{"formula": "amorphous InGaZnO4 with a low mass density of 5.53 g cm⁻³", "case": "Ga atom (with a share of the trapped electrons; neighbours O at 1.88, 1.92 and 1.95 Å; nearest metal Zn at 2.44 Å; 4.25 Å from the defect) at an O vacancy holding one H (charge -1; as H on metal; the missing O was bonded to 2 In and 1 Zn; nearest metals In at 2.0 Å, In at 2.1 Å, Zn at 2.7 Å, Zn at 3.5 Å and In at 3.6 Å)", "xc": "LAK on r²SCAN geometries", "remark": "such values missed their lab check; a learned potential made the glass; it may ionize in a larger cell; metals trap two of the electrons, and in HSE06 such forms are almost never as stable as charge +1", "⁷¹Ga C_Q [MHz]": -26.6, "EFG tensor asymmetry": 0.63}